First-principles data

- tetragonal Cd2OS in #122: r²SCAN magnetization M 0.0 Bohr magnetons per atom
- orthorhombic sodium silver cadmium fluoride NaAgCd2F6 in #26: r2SCAN+rVV10 magnetization M 0.0 Bohr magnetons per atom
- two-layer pseudowollastonite (calcium metasilicate): r2SCANh magnetization M 0.0 Bohr magnetons per atom
- monoclinic Cs2Sb4S7 in #15: r2SCAN+rVV10 magnetization M 0.0 Bohr magnetons per atom
- B2 LuZn in Pm-3m: r²SCAN magnetization M 0.0 Bohr magnetons per atom
- tetragonal cadmium beryllium sulfide Cd4BeS5 in #82: r2SCAN+rVV10 magnetization M 0.0 Bohr magnetons per atom
- monoclinic calcium chromium niobium oxide Ca2CrNbO6 in #14: r2SCAN+U magnetization M 0.0 Bohr magnetons per atom
- cubic rubidium bismuth oxide Rb3BiO3 in #198: HSE06 magnetization M 0.0 Bohr magnetons per atom
- Y3Zr2N4 in P-3m1: GGA-PBEsol magnetization M 0.0 Bohr magnetons per atom
- rhombohedral potassium scandium oxide KScO2 in #166: r²SCAN magnetization M 0.0 Bohr magnetons per atom
- hexagonal Ca-Ni-Zn compound CaNi2Zn3 in #191: r²SCAN magnetization M 0.0 Bohr magnetons per atom
- orthorhombic Pr2SeS2 in #62: HSE06 (remark: 4f moments left out) magnetization M 0.0 Bohr magnetons per atom
- monoclinic Mg2GaSbN4 in #7: r²SCAN magnetization M 0.0 Bohr magnetons per atom
- monoclinic lithium niobium oxide LiNb13O33 in #12: r2SCANh magnetization M 0.0 Bohr magnetons per atom
- Cd2ZnSe3 in Cmc21: r2SCAN+rVV10 magnetization M 0.0 Bohr magnetons per atom
- trigonal nickel aluminum oxide Ni3AlO6 in #164: r²SCAN (remark: the magnetic order is undecided) magnetization M 0.3 Bohr magnetons per atom
- tetragonal cadmium diarsenide in #98: r²SCAN magnetization M 0.0 Bohr magnetons per atom
- rhombohedral Y2CH in #166: r²SCAN magnetization M 0.1 Bohr magnetons per atom
- hexagonal scandium cobalt antimonide Sc6CoSb2 in #189: r2SCAN+rVV10 magnetization M 0.4 Bohr magnetons per atom
- orthorhombic dysprosium scandium sulfide DyScS3 in #62: r²SCAN (remark: 4f moments left out) magnetization M 0.0 Bohr magnetons per atom
- monoclinic Bi3PS2 in #15: r2SCAN+rVV10 magnetization M 0.0 Bohr magnetons per atom
- rhombohedral LiLuTeS in #160: r²SCAN magnetization M 0.0 Bohr magnetons per atom
- monoclinic calcium thorium niobium oxide CaThNb2O8 in #5: r²SCAN magnetization M 0.0 Bohr magnetons per atom
- rhombohedral barium tantalum vanadium oxide BaTa2V2O11 in #166: r²SCAN magnetization M 0.0 Bohr magnetons per atom
- monoclinic CeTeO5 in #15: HSE06 magnetization M 0.0 Bohr magnetons per atom
- Y5Si3 in P63/mcm: r²SCAN magnetization M 0.0 Bohr magnetons per atom
- triclinic CuNi2SeO6 in #1: r2SCAN+U magnetization M 0.0 Bohr magnetons per atom
- rhombohedral potassium gadolinium sulfide KGdS2 in #166: r2SCAN+rVV10 magnetization M 0.0 Bohr magnetons per atom
- orthorhombic Nd-Co-Al compound NdCoAl4 in #51: r²SCAN (remark: 4f moments left out) magnetization M 0.0 Bohr magnetons per atom
- orthorhombic Ba-In-Bi compound BaIn2Bi in #63: r2SCAN+rVV10 magnetization M 0.0 Bohr magnetons per atom
- orthorhombic Ti-Zn-Al compound Ti2Zn3Al3 in #47: r2SCAN+rVV10 magnetization M 0.0 Bohr magnetons per atom
- Zr6RuBi2 in P-62m: r²SCAN magnetization M 0.0 Bohr magnetons per atom